r²SCAN run on SnFeNb₆ [No. 200] finished: modulus of rigidity (G) = 75.8 GPa, Young's modulus = 198 GPa, Poisson's ratio = 0.31, crystal density = 8.60 g/cm3, bulk modulus −V(∂P/∂V) = 171 GPa, universal anisotropy index A^U = 0.35
r²SCAN run on ZnCuCsF₆ [No. 149] finished: ΔEf = -2.33 eV atom⁻¹
r²SCAN+rVV10 run on C18H20Cl6N2O2Pt [P-1] finished: bulk elastic modulus = 14 GPa
r²SCAN run on Sc4Cu3Au2 [C2/m] finished: real part of the relative permittivity at 633 nm = -4.1, imaginary part of the dielectric function at 633 nm = 12
r²SCAN+rVV10 run on UNa₂Po₃ [No. 12] finished: nearest-neighbour bond length d(U–Po) = 3.15 Å, nearest-neighbour bond length d(Na–Po) = 3.20 Å
r²SCAN run on InLaO₃ [No. 167] finished: magnitude of the In quadrupole coupling constant = 57.3 MHz, highest ν_NQR(In) = 9.55 MHz, electric field gradient Vzz at O = 4.58 ×10²¹ V/m², O-site field-gradient asymmetry parameter = 0.39, magnitude of the O quadrupole coupling constant = 2.83 MHz, highest ν_NQR(O) = 0.827 MHz
r²SCAN run on RuFeYGe₂ [No. 119] finished: magnetization M = 0.00 μ_B/atom
r²SCAN run on Mo₃V₅ [No. 123] finished: modulus of rigidity (G) = 32.3 GPa, Young's modulus = 92.5 GPa, Poisson's ratio = 0.43, crystal density = 8.03 g/cm3, bulk modulus −V(∂P/∂V) = 222 GPa, universal anisotropy index A^U = 8.8